Computed values

crystal & symmetry & case & functional & remark & E$_{surf}$ [J m⁻²] \\
\hline
(010)-oriented MoP$_2$ surface & Cmc2$_1$, orthorhombic & 5.6 Å film & vdW-DF2 & doubtful: it includes the strain energy of another functional's geometry & 0.9 \\
(11-20)-oriented I$_2$KNa surface & R-3m, rhombohedral & 7.1 Å film & PET-MAD-S 1.6 (machine-learned potential) & - & 0.2 \\
(11-20)-oriented GeSb$_2$Se$_2$Te$_2$ surface & R-3m, rhombohedral & 8.5 Å film & PBEsol & - & 0.3 \\
CaCl2-type CaBr2 & Pnnm & (001) surface, 4.3 Å film & optB86b-vdW & doubtful: it includes the strain energy of another functional's geometry & 0.3 \\
TiCoNi2Al2 & Amm2 & (010) surface, 4.0 Å film & EAM (force field) & - & 1.4 \\
SnSiO4 & Cmmm & (010) surface, 6.4 Å film & LDA & - & 1.3 \\
(10-10)-oriented LaNaTe$_2$ surface & R-3m, rhombohedral & 5.3 Å film & r²SCAN & - & 0.5 \\
Mn2Fe2Co & C2/m & (100) surface, 5.7 Å film & r²SCAN & doubtful: it includes the strain energy of another functional's geometry & 1.8 \\